DFT results

- Mn2 O6 Ti1 Zr1 (R3), (0001)-plane biaxial strain: +1.5%, cell clamped out of plane: DFT-LDA mean nearest-neighbour (NN) spacing 1.990 Å, shortest Ti–X distance (X in the first shell) 1.902 Å, longest Ti bond length in the first coordination shell 2.086 Å
- Cu1 Si4 (Ccce), in the unit cell of AuSi<sub>4</sub>: DFT (PBEsol) mean nearest-neighbour (NN) spacing 2.475 Å, mean distance between the copper site and the 8 closest atoms 2.504 Å
- O7 Sc1 Si2 Y1 (C2), (001)-plane biaxial strain: +1.5%, cell clamped out of plane: DFT (PBE) mean nearest-neighbour (NN) spacing 1.753 Å, shortest Sc–X distance (X in the first shell) 2.156 Å, longest Sc bond length in the first coordination shell 2.178 Å
- C6 Hf2 Si3 Ta1 (P3m1), in the unit cell of TaTi<sub>2</sub>Si<sub>3</sub>C<sub>6</sub>: DFT (PBEsol) mean nearest-neighbour (NN) spacing 1.924 Å, mean distance between the hafnium site and the 4 closest atoms 2.064 Å